Crystal	Symmetry	Case	Theory	Remark	Result
MgAs2	P2_1/m, no. 11	-	GGA-PBEsol	-	average volume per atom 19.5 Å^3/atom
Zn2SnTe3Se	Cm, no. 8	-	PET-MAD-S 1.6 (machine-learned potential)	-	average volume per atom 30.6 Å^3/atom
Mg3SSe2	P3m1, no. 156	-	DFT-LDA	-	calculated direct gap E_g,dir 2.622 eV
Cu5Pb	R32, no. 155	-	SevenNet-0 (machine-learned potential)	-	bulk modulus K 104 GPa
VW	Fd-3m	-0.75% biaxial strain in the (111) plane	GGA-PBEsol	-	frequency of the lowest Γ-point optical mode (negative values denote imaginary frequencies) 194.3 1/cm
Ba2Pb2P2O	I4/mmm, no. 139	-	MACE-MPA-0 (machine-learned potential)	-	E_form -0.85 eV atom⁻¹
Ru3As7P5	P1, no. 1	-	HSE	-	E_form -0.43 eV atom⁻¹
Tl2NaIrF6	Fm-3m, no. 225	-	r²SCAN	-	E_form -2.09 eV atom⁻¹
W2S5O	C2/m	-	PET-MAD-S 1.6 (machine-learned potential)	doubtful: it relaxed to a cell whose proportions differ from the given one's by over 8%	bulk modulus K 40 GPa
LaAuGa2Al4	P4/mmm	-	mBEEF	-	density of electronic states g(E) within roughly 0.2 eV on either side of the Fermi level 0.226 states/eV per atom
ScCu2GaO4	P-3m1	-	MS2	doubtful: it includes the strain energy of another functional's geometry	E_form -1.92 eV atom⁻¹
Y3Hf2ZrP6	C2/m, no. 12	-	PET-MAD-S 1.6 (machine-learned potential)	-	average volume per atom 20.2 Å^3/atom